Calculated properties

With hybrid DFT (HSE06), we obtain for a sheet of Bi2Sb2S3Te3 a calculated largest spacing between adjacent energy levels near the Fermi level of 1.119 eV and a calculated energy gap between occupied and unoccupied states of 1.119 eV.
With HISS, we obtain for Pd2P2O7 (#15) a calculated largest spacing between adjacent energy levels near the Fermi level of 4.175 eV and a calculated energy gap between occupied and unoccupied states of 4.175 eV.
With rMS-RPBEl, we obtain for rock-salt PbS a calculated largest spacing between adjacent energy levels near the Fermi level of 0.531 eV and a calculated energy gap between occupied and unoccupied states of 0.531 eV. Measurements on it find a band gap of 0.4 eV (bulk).
Calculations on Sr2YAgSe4 (#10) with r²SCAN+rVV10 yield a calculated largest spacing between adjacent energy levels near the Fermi level of 1.073 eV and a calculated energy gap between occupied and unoccupied states of 1.073 eV.